At the r2SCAN+rVV10 level, the reaction Zn-O + HF → Zn-F + H-O of one molecule with one Zn-O bond in amorphous ZnSnO3 network (at one 1.93 Å bond picked as typical, with the attacked Zn bonded to 4 O, and the leaving O to 3 Zn and 1 Sn at angles of 110°, 119° and 126° to the bond, before the molecule comes) (remark: a learned potential made the glass) shows a net charge on the attacked Zn by Bader partitioning of 1.32 e and a net Bader charge on the departing O of -1.26 e. At the r2SCAN+rVV10 level, the reaction Zn-O + HBr → Zn-Br + H-O of one molecule with one Zn-O bond in amorphous InGaZnO4 network (at one 1.92 Å bond picked for a low transition state, with the attacked Zn bonded to 4 O, and the leaving O to 2 Ga and 1 Zn at angles of 122° and 123° to the bond, before the molecule comes) (remark: a learned potential made the glass) shows a net charge on the attacked Zn by Bader partitioning of 1.31 e and a net Bader charge on the departing O of -1.29 e. At the r2SCAN+rVV10 level, the reaction Zn-O + H2 → Zn-H + H-O of one molecule with one Zn-O bond in amorphous Zn2SiO4 (at one 1.87 Å bond picked as typical, with the attacked Zn bonded to 4 O, and the leaving O to 1 Si and 2 Zn at angles of 111° and 127° to the bond, with the molecule beside it, before it reacts) (remark: a learned potential made the glass) shows a net charge on the attacked Zn by Bader partitioning of 1.36 e, a net Bader charge on the departing O of -1.45 e, a Bader charge on the attacking H atom of the molecule of 0.02 e and a net atomic charge of the transferred H from Bader analysis of 0.00 e.